{"compound": "tungsten silicide", "space_group": "I4/mmm, tetragonal", "system": "C11b structure, in shear on (011) along [100], other stresses relaxed", "method": "RPBE", "remark": "the same calculation in r2SCAN missed its lab check; in r2SCAN an instability sets in before the peak", "ideal shear strength τ_max (first peak of true stress vs. strain) [GPa]": 24.9}
{"compound": "Nb", "space_group": "Im-3m", "system": "in shear on (123) along [-1-11], other stresses relaxed", "method": "r2SCAN meta-GGA", "remark": "this method missed its lab check; the structure may change to another form before the highest stress", "ideal shear strength τ_max (first peak of true stress vs. strain) [GPa]": 6.19, "ratio of ideal shear strength to shear modulus": 0.256}